Calculated properties

According to RPBE, the (111) surface of YNiB4 (I4/mmm) (remark: on (111), next to Ni) has a dissociation barrier of adsorbed H2 (RPBE) of 0.26 eV and a RPBE transition-state energy for H2 dissociation of 0.20 eV.
At the RPBE level, a (11-20)-oriented CoCu3Al6 surface (P3m1, #156) (remark: on (11−20), next to Co) shows a dissociation barrier of adsorbed H2 (RPBE) of 0.01 eV.
At the RPBE level, a (111)-oriented Mo3Pd13 surface (Amm2, #38) (remark: on the MoPd3 side of (111), next to Mo) shows a dissociation barrier of adsorbed H2 (RPBE) of 0.03 eV and a RPBE transition-state energy for H2 dissociation of -0.25 eV.
At the RPBE level, a (100)-oriented Zr2Ta3Si4 surface (P21/c, #14) (remark: on (100), next to Ta) shows a dissociation barrier of adsorbed H2 (RPBE) of 0.03 eV.
At the RPBE level, a (10-11)-oriented hexagonal ZrO surface (remark: on (10−11), next to Zr) shows a dissociation barrier of adsorbed H2 (RPBE) of 0.05 eV, a RPBE transition-state energy for H2 dissociation of -0.24 eV and a dissociative chemisorption energy of H2 with fragments on neighbouring sites at the RPBE level of -1.47 eV.